DFT results

Compound & Symmetry & Method & Remark & Result \\
\hline
CuSr₂ & I4/mmm & r²SCAN & doubtful & density of states within about 0.2 eV of the Fermi level 0.892 states/eV per atom; mean Fermi velocity 4.257 10⁵ m/s \\
Hf3TiP4 & P3m1 & TM & - & density of states within about 0.2 eV of the Fermi level 0.273 states/eV per atom \\
Mg₂Si₃ & Pnnm & rMS-RPBEl & doubtful & density of states within about 0.2 eV of the Fermi level 0.459 states/eV per atom \\
ordered CuGa₀.₅Al₁.₅ & P4̄m2 & GAM & - & formation energy 0.28 eV/atom \\